{"compound": "YAsO3", "space_group": "P2_1/c", "method": "r²SCAN", "formation energy [eV per atom]": -2.57}
{"compound": "AuSi2As2P", "space_group": "Cmc2_1", "method": "HSEsol", "calculated least direct gap [eV]": 1.45, "calculated band gap with spin-orbit coupling [eV]": 1.01, "density [g/cm³]": 5.88, "energy above competing phases [meV/atom]": 62}
{"compound": "HfV2O6", "space_group": "C2/m", "method": "Boltzmann equation in r2SCAN+U", "remark": "without scattering by spins", "ratio of the best direction's lattice thermal conductivity to the worst's at 300 K by the Boltzmann equation in r2SCAN+U": 1.87, "lattice thermal conductivity in its worst direction at 300 K by the Boltzmann equation in r2SCAN+U [W/(m K)]": 4.74, "mean lattice thermal conductivity in r2SCAN+U at 300 K [W/(m K)]": 7.00}
{"compound": "Ti4Ge2N7", "space_group": "P-3m1", "method": "r²SCAN", "least plasma energy over polarisations [eV]": 0.25, "ratio of the second-greatest to the greatest of the three principal plasma energies": 1, "share of sunlight that a flat surface absorbs [%]": 48, "transmittance of daylight through a film 200 nm thick [%]": 6, "plasmonic quality −ε1/ε2 at 555 nm": 0.00, "reflectance at 555 nm [%]": 11}